Calculated properties

Mn2O5Se (space group P-1); r²SCAN+U+rVV10; formation enthalpy -1.53 eV per atom
B20 iron germanide; OFR2; formation enthalpy -0.03 eV per atom
ZrZn2K2S5 (space group Cmcm); r2SCAN meta-GGA; formation enthalpy -1.42 eV per atom
perovskite calcium stannate; r2SCAN meta-GGA; formation enthalpy -2.50 eV per atom
Al2Mg3P4 (space group P-42m); r2SCAN meta-GGA; formation enthalpy -0.60 eV per atom
ReTaSi4 (space group P6_422); r2SCAN meta-GGA; formation enthalpy -0.34 eV per atom
RbSrLaP2O8 (space group P6_4); DFT (PBEsol); formation enthalpy -2.91 eV per atom
TaKO2 (space group P6_3/mmc); HSEsol; formation enthalpy -2.24 eV per atom
KInS2 (space group R-3m); r2SCAN meta-GGA; formation enthalpy -1.14 eV per atom
WTi19Li8Na3B48 (space group P6/mmm); r2SCAN meta-GGA; formation enthalpy -0.86 eV per atom
ThSnN (space group P4/nmm); r2SCAN meta-GGA; formation enthalpy -1.36 eV per atom
TaAlSrBaO6 (space group F-43m); HSEsol; formation enthalpy -3.25 eV per atom